gas-phase reaction SiH3OCH(CH3)2 → SiH2OCH(CH3)2 + H by r2SCAN+rVV10//PBE0-D3(BJ) (remark: not checked against measurements) -> reaction enthalpy at 298 K 365.3 kJ/mol
the gas-phase reaction Sn(OtBu)4 → Sn(OH)(OtBu)3 + Me2C=CH2 by PBE0-D3(BJ) (remark: not checked against measurements) -> reaction enthalpy at 298 K 72.3 kJ/mol, reaction entropy at 298 K and 1 bar 211 J/(mol K)
gas-phase reaction AlBr2Cl → AlBr2 + Cl by optB88-vdW//PBE0-D3(BJ) (remark: not checked against measurements) -> reaction enthalpy at 298 K 450.9 kJ/mol
the gas-phase reaction SiH4 + HF → SiH3F + H2 by ωB97M(2)//PBE0-D3(BJ) -> reaction enthalpy at 298 K -109.4 kJ/mol